{"compound": "trigonal diplatinum silicide", "space_group": "P31m", "system": "Pb incorporated on the Pt sublattice (11-fold site), substituted fraction x = 1/18", "method": "GGA-PBEsol", "substitutional energy [eV]": 2.20}
{"compound": "orthorhombic Mo3S4Se4V", "space_group": "Imm2", "system": "W incorporated on the Mo sublattice (next to 4 S and 2 Se), substituted fraction x = 1/6", "method": "rVV10", "substitutional energy [eV]": 0.26}
{"compound": "Rh3NiAl4", "space_group": "P4/mmm", "system": "Ir substituting for Rh (14-fold site), 1 in 12", "method": "PET-OMat-S (machine-learned potential)", "substitutional energy [eV]": 0.22}
{"compound": "monoclinic ordered Hf0.75Ti0.25C", "space_group": "C2/m", "system": "Mg incorporated on the Ti sublattice, substituted fraction x = 1/6", "method": "MACE-MPA-0 (machine-learned potential)", "substitutional energy [eV]": 3.24}
{"compound": "trigonal Ge3SeTe2", "space_group": "P3m1", "system": "S incorporated on the Se sublattice, substituted fraction x = 1/4", "method": "HSE", "remark": "doubtful: it includes the strain energy of another functional's geometry", "substitutional energy [eV]": 0.20}
{"compound": "tetragonal silver copper titanium sulfide Ag2CuTiS4", "space_group": "I-42m", "system": "Sc incorporated on the Ti sublattice, substituted fraction x = 1/4", "method": "GGA-PBEsol", "substitutional energy [eV]": 0.04}
{"compound": "tetragonal ordered Sn0.1Ge0.3Si0.6", "space_group": "I-4m2", "system": "B incorporated on the Si sublattice (next to 2 Ge and 2 Si), substituted fraction x = 1/30", "method": "GGA-PBEsol", "remark": "doubtful", "substitutional energy [eV]": 0.71}
{"compound": "Ti2Si3", "space_group": "Fmmm", "system": "Sb substituting for Si (site 1 of 2), 1 in 18", "method": "HSE", "substitutional energy [eV]": 0.60}
{"compound": "hexagonal intermetallic AuAl", "space_group": "P-6m2", "system": "Ge incorporated on the Al sublattice, substituted fraction x = 1/12", "method": "optB88-vdW", "remark": "doubtful: it includes the strain energy of another functional's geometry", "substitutional energy [eV]": 1.26}
{"compound": "Y4SiGeS2", "space_group": "I-4m2", "system": "Bi substituting for Ge, 1 in 4", "method": "r²SCAN", "substitutional energy [eV]": 0.28}
{"compound": "tetragonal lanthanum iridium copper phosphide La2Ir4CuP3", "space_group": "P-4m2", "system": "Ca incorporated on the La sublattice, substituted fraction x = 1/6", "method": "r²SCAN-L", "remark": "doubtful: it includes the strain energy of another functional's geometry", "substitutional energy [eV]": 0.84}
{"compound": "cubic intermetallic TaMo15", "space_group": "Pm-3m", "system": "Pb incorporated on the Mo sublattice (site 2 of 4), substituted fraction x = 1/30", "method": "SevenNet-0 (machine-learned potential)", "substitutional energy [eV]": 2.32}